Computed values

With HSE06+D3(BJ)//r2SCAN+rVV10, we obtain for an Ti cluster (n = 4) deposited on α-cristobalite SiO₂(101) with 4.9 Q³ (single) silanols per nm² (most stable structure located, not reacted with the substrate) (remark: the same calculation in r2SCAN+rVV10 missed its lab check; may include a change of the surface itself; rests on an intact structure that is metastable against reacting with the surface) a binding energy per atom against isolated adatoms (positive if bound) of 1.23 eV, a binding energy per atom against free atoms (positive if bound) of 2.23 eV and an energy to split into adsorbed clusters of 2 and 2 atoms of 0.46 eV.